DFT results

r²SCAN gives Cs2LiGaF6 (space group P-3m1) a Bader volume averaged over Cs sites of 34.2 Å³, a Bader volume averaged over Li sites of 2.9 Å³, a Bader volume averaged over Ga sites of 6.4 Å³ and a Bader volume averaged over F sites of 15.3 Å³.